Compound & Space group & Theory & Remark & ΔHf [eV/atom] \\
\hline
monoclinic Ti₃TaNb₂C₆ & P2/m, no. 10 & SCAN & doubtful: it includes the strain energy of another functional's geometry & -0.88 \\